DFT results

Q: What does PBEsol give for a (110) slab of Mg5Hf3 (space group P4/mmm, tetragonal) (6.6 Å film)?
A: The surface energy is 1.25 J/m^2.

Task: estimate the HISS result for a (010) slab of In2Ga3N3As2 (space group Cm, monoclinic) (7.2 Å film) (remark: doubtful: it includes the strain energy of another functional's geometry).
Answer: surface energy 0.63 J/m^2

Task: estimate the PET-MAD-S 1.6 (machine-learned potential) result for a (11-20) slab of Hf2ZnC (space group R-3m, rhombohedral) (4.9 Å film).
Answer: surface energy 2.40 J/m^2

Q: What does PBEsol give for a (101) slab of CaCo2As2 (space group I4/mmm, tetragonal) (7.4 Å film)?
A: The surface energy is 1.18 J/m^2.